Relaxed structures from a DFT study of Al(N(CH3)2)3 adsorbed on Al-terminated RuAl(100) precovered with 3.1 N(CH3)2 per nm²

They can include metastable forms and reference structures, such as a clean host or a free molecule. Learned potentials proposed many of the starting structures, and made any amorphous part.

A slab (Al73C16H48N8Ru54), relaxed in rev-vdW-DF2 with the first 72 atoms held:
199
Lattice="12.6974 0 0 0 12.6974 0 0 0 30" pbc="T T F"
Al 0 0 6
Al 4.232 0 6
Al 8.465 0 6
Al 2.116 2.116 6
Al 6.349 2.116 6
Al 10.581 2.116 6
Al 0 4.232 6
Al 4.232 4.232 6
Al 8.465 4.232 6
Al 2.116 6.349 6
Al 6.349 6.349 6
Al 10.581 6.349 6
Al 0 8.465 6
Al 4.232 8.465 6
Al 8.465 8.465 6
Al 2.116 10.581 6
Al 6.349 10.581 6
Al 10.581 10.581 6
Ru 2.116 0 7.496
Ru 6.349 0 7.496
Ru 10.581 0 7.496
Ru 0 2.116 7.496
Ru 4.232 2.116 7.496
Ru 8.465 2.116 7.496
Ru 2.116 4.232 7.496
Ru 6.349 4.232 7.496
Ru 10.581 4.232 7.496
Ru 0 6.349 7.496
Ru 4.232 6.349 7.496
Ru 8.465 6.349 7.496
Ru 2.116 8.465 7.496
Ru 6.349 8.465 7.496
Ru 10.581 8.465 7.496
Ru 0 10.581 7.496
Ru 4.232 10.581 7.496
Ru 8.465 10.581 7.496
Al 0 0 8.993
Al 4.232 0 8.993
Al 8.465 0 8.993
Al 2.116 2.116 8.993
Al 6.349 2.116 8.993
Al 10.581 2.116 8.993
Al 0 4.232 8.993
Al 4.232 4.232 8.993
Al 8.465 4.232 8.993
Al 2.116 6.349 8.993
Al 6.349 6.349 8.993
Al 10.581 6.349 8.993
Al 0 8.465 8.993
Al 4.232 8.465 8.993
Al 8.465 8.465 8.993
Al 2.116 10.581 8.993
Al 6.349 10.581 8.993
Al 10.581 10.581 8.993
Ru 2.116 0 10.489
Ru 6.349 0 10.489
Ru 10.581 0 10.489
Ru 0 2.116 10.489
Ru 4.232 2.116 10.489
Ru 8.465 2.116 10.489
Ru 2.116 4.232 10.489
Ru 6.349 4.232 10.489
Ru 10.581 4.232 10.489
Ru 0 6.349 10.489
Ru 4.232 6.349 10.489
Ru 8.465 6.349 10.489
Ru 2.116 8.465 10.489
Ru 6.349 8.465 10.489
Ru 10.581 8.465 10.489
Ru 0 10.581 10.489
Ru 4.232 10.581 10.489
Ru 8.465 10.581 10.489
Al 6.333 2.165 11.947
Al 0.011 4.198 11.945
Al 2.147 6.35 11.943
Al 10.577 6.399 11.947
Al 4.237 8.415 11.944
Al 12.664 8.462 11.944
Al 2.106 10.617 11.943
Al 8.481 12.647 11.948
Al 0.026 0.025 12.004
Al 2.089 2.094 12.004
Al 10.625 2.12 11.963
Al 4.271 4.223 12.005
Al 8.425 4.236 11.964
Al 6.341 6.346 12.002
Al 8.473 8.467 12.003
Al 6.39 10.578 11.964
Al 10.541 10.59 12.006
Al 4.19 12.693 11.962
Ru 8.475 2.116 13.409
Ru 2.128 4.228 13.446
Ru 10.585 4.249 13.414
Ru 4.229 10.565 13.411
Ru 12.686 10.586 13.441
Ru 6.341 12.695 13.412
Ru 10.586 0.05 13.493
Ru 4.226 2.065 13.492
Ru 8.465 6.312 13.493
Ru 0.005 6.354 13.477
Ru 2.109 8.461 13.472
Ru 6.349 8.503 13.491
Ru 4.278 6.286 13.638
Ru 10.53 8.529 13.647
Ru 2.126 0.051 13.711
Ru 12.691 2.07 13.71
Ru 6.366 4.283 13.712
Ru 8.449 10.525 13.724
Al 8.451 0.026 14.69
Al 6.363 2.088 14.686
Al 0.002 4.249 14.705
Al 2.115 6.335 14.727
Al 10.581 6.347 14.709
Al 0 8.48 14.727
Al 4.229 8.466 14.701
Al 2.116 10.566 14.696
Al 10.48 2.221 14.919
Al 8.582 4.144 14.915
Al 6.229 10.666 14.919
Al 4.336 12.592 14.919
Al 2.196 2.229 15.002
Al 4.152 4.105 14.976
Al 6.439 6.46 14.992
Al 8.357 8.341 15.009
Al 10.671 10.712 14.979
Al 12.623 12.594 14.988
N 3.157 3.189 16.591
N 9.56 3.205 16.561
N 7.375 7.381 16.604
N 5.252 11.602 16.562
N 11.697 11.638 16.581
H 11.164 4.576 16.844
H 0.484 10.134 16.831
H 3.64 10.239 16.834
H 6.893 0.2 16.878
H 10.203 0.399 16.884
H 4.636 1.705 16.853
H 7.925 1.899 16.866
H 1.695 4.704 16.886
H 8.837 5.883 16.864
H 5.913 8.88 16.873
C 10.508 3.915 17.435
C 12.566 10.821 17.436
C 4.295 10.897 17.43
C 3.982 2.345 17.464
C 8.624 2.51 17.457
C 2.338 4.03 17.475
C 8.168 6.505 17.475
H 1.879 7.569 17.465
C 6.542 8.213 17.481
C 6.189 12.288 17.464
C 10.888 12.475 17.478
H 8.027 3.233 18.046
H 11.153 3.201 17.985
H 0.553 11.451 18.038
H 3.651 11.613 17.978
H 11.524 0.447 18.092
H 3.358 1.691 18.106
H 4.626 2.956 18.127
H 1.681 3.414 18.121
H 2.971 4.653 18.134
H 7.519 5.835 18.073
H 5.873 7.595 18.111
H 11.958 10.207 18.13
H 6.779 11.558 18.052
H 5.67 0.254 18.181
H 9.144 1.847 18.173
H 9.989 4.538 18.186
H 12.55 6.311 18.15
H 8.79 7.089 18.177
H 7.161 8.839 18.154
H 4.809 10.271 18.183
H 10.28 11.857 18.168
C 2.082 7.776 18.541
H 2.579 8.756 18.594
H 2.805 7.007 18.884
H 10.581 8.368 18.925
C 0.142 6.515 19.204
N 0.861 7.77 19.324
H 9.539 9.723 19.425
H 0.756 5.656 19.544
H 11.921 6.527 19.811
C 10.186 8.901 19.804
Al 0.3 9.194 20.251
H 1.824 12.448 20.274
H 9.525 8.202 20.357
H 3.581 10.678 20.492
N 11.261 9.405 20.634
H 0.135 12.03 20.667
N 1.49 10.415 20.798
C 1.183 11.826 20.935
H 3.083 9.047 21.021
C 2.87 10.12 21.137
H 10.177 11.053 21.433
C 10.767 10.172 21.762
H 1.344 12.187 21.971
H 3.1 10.397 22.185
H 10.105 9.564 22.41
H 11.599 10.536 22.383

A slab (Al72C10H30N5Ru54), relaxed in rev-vdW-DF2 with the first 72 atoms held:
171
Lattice="12.6974 0 0 0 12.6974 0 0 0 30" pbc="T T F"
Al 0 0 6
Al 4.233 0 6
Al 8.465 0 6
Al 2.116 2.116 6
Al 6.349 2.116 6
Al 10.581 2.116 6
Al 0 4.233 6
Al 4.233 4.233 6
Al 8.465 4.233 6
Al 2.116 6.349 6
Al 6.349 6.349 6
Al 10.581 6.349 6
Al 0 8.465 6
Al 4.233 8.465 6
Al 8.465 8.465 6
Al 2.116 10.581 6
Al 6.349 10.581 6
Al 10.581 10.581 6
Ru 2.116 0 7.496
Ru 6.349 0 7.496
Ru 10.581 0 7.496
Ru 0 2.116 7.496
Ru 4.233 2.116 7.496
Ru 8.465 2.116 7.496
Ru 2.116 4.233 7.496
Ru 6.349 4.233 7.496
Ru 10.581 4.233 7.496
Ru 0 6.349 7.496
Ru 4.233 6.349 7.496
Ru 8.465 6.349 7.496
Ru 2.116 8.465 7.496
Ru 6.349 8.465 7.496
Ru 10.581 8.465 7.496
Ru 0 10.581 7.496
Ru 4.233 10.581 7.496
Ru 8.465 10.581 7.496
Al 0 0 8.993
Al 4.233 0 8.993
Al 8.465 0 8.993
Al 2.116 2.116 8.993
Al 6.349 2.116 8.993
Al 10.581 2.116 8.993
Al 0 4.233 8.993
Al 4.233 4.233 8.993
Al 8.465 4.233 8.993
Al 2.116 6.349 8.993
Al 6.349 6.349 8.993
Al 10.581 6.349 8.993
Al 0 8.465 8.993
Al 4.233 8.465 8.993
Al 8.465 8.465 8.993
Al 2.116 10.581 8.993
Al 6.349 10.581 8.993
Al 10.581 10.581 8.993
Ru 2.116 0 10.489
Ru 6.349 0 10.489
Ru 10.581 0 10.489
Ru 0 2.116 10.489
Ru 4.233 2.116 10.489
Ru 8.465 2.116 10.489
Ru 2.116 4.233 10.489
Ru 6.349 4.233 10.489
Ru 10.581 4.233 10.489
Ru 0 6.349 10.489
Ru 4.233 6.349 10.489
Ru 8.465 6.349 10.489
Ru 2.116 8.465 10.489
Ru 6.349 8.465 10.489
Ru 10.581 8.465 10.489
Ru 0 10.581 10.489
Ru 4.233 10.581 10.489
Ru 8.465 10.581 10.489
Al 10.567 2.105 11.924
Al 8.438 4.228 11.947
Al 2.121 6.303 11.947
Al 4.261 8.454 11.935
Al 0.05 0.023 11.966
Al 4.256 0.014 11.974
Al 2.136 2.104 11.994
Al 6.324 2.127 11.96
Al 4.206 4.199 11.986
Al 0.023 4.271 11.96
Al 6.368 6.362 11.97
Al 10.573 6.397 11.983
Al 8.489 8.446 11.981
Al 12.663 8.509 11.98
Al 10.557 10.546 11.989
Al 2.075 10.585 11.954
Al 6.318 10.572 11.961
Al 8.502 12.693 11.955
Ru 10.573 4.243 13.408
Ru 2.114 8.456 13.417
Ru 0.002 2.176 13.459
Ru 6.335 4.226 13.525
Ru 4.236 6.327 13.509
Ru 12.691 6.41 13.481
Ru 4.174 10.576 13.477
Ru 8.415 10.577 13.476
Ru 12.643 10.658 13.53
Ru 2.178 12.633 13.533
Ru 6.41 12.693 13.464
Ru 10.651 12.692 13.467
Ru 4.189 2.051 13.646
Ru 8.455 2.061 13.555
Ru 2.058 4.182 13.641
Ru 8.504 6.346 13.579
Ru 6.359 8.505 13.578
Ru 10.64 8.486 13.715
Al 10.604 2.125 14.671
Al 8.477 4.2 14.724
Al 2.1 6.355 14.712
Al 4.205 8.465 14.703
Al 6.338 2.096 14.759
Al 4.21 4.211 14.794
Al 6.359 6.357 14.769
Al 8.48 8.482 14.79
Al 0.119 0.134 14.897
Al 12.558 4.351 14.913
Al 10.663 6.273 14.949
Al 0.122 8.575 14.942
Al 2.006 10.475 14.906
Al 6.253 10.69 14.908
Al 10.478 10.686 14.941
Al 4.353 12.579 14.936
Al 8.587 12.587 14.908
Al 2.021 2.014 14.961
N 1.129 1.184 16.593
N 11.503 5.287 16.56
N 1.074 9.444 16.588
N 9.538 11.634 16.575
N 5.333 11.675 16.567
H 10.903 0.532 16.85
H 9.981 3.825 16.847
H 0.363 6.67 16.836
H 6.745 0.547 16.869
H 12.311 2.63 16.859
H 2.606 8.002 16.934
H 3.998 10.072 16.857
H 8.122 10.075 16.904
H 12.289 10.927 16.851
H 2.546 12.347 16.897
C 10.577 4.549 17.43
C 12.338 6.107 17.443
C 6.026 12.636 17.442
C 2.042 0.443 17.469
C 0.369 2.094 17.454
C 1.907 8.643 17.498
C 0.151 10.195 17.452
C 8.853 10.682 17.466
C 4.62 10.75 17.457
C 10.267 12.563 17.452
H 5.305 0.626 17.925
H 2.82 1.104 17.904
H 1.024 2.849 17.936
H 9.874 5.235 17.941
H 12.119 9.521 17.947
H 9.577 9.992 17.941
H 9.567 0.494 18.036
H 11.734 6.832 18.026
H 5.328 10.135 18.047
H 1.294 7.993 18.147
H 11.118 3.985 18.213
H 0.208 5.482 18.161
H 2.498 9.29 18.171
H 0.691 10.74 18.246
H 3.965 11.28 18.174
H 10.914 12.031 18.175
H 6.579 12.124 18.248
H 12.542 1.545 18.26
H 8.313 11.199 18.277
H 1.502 12.67 18.311
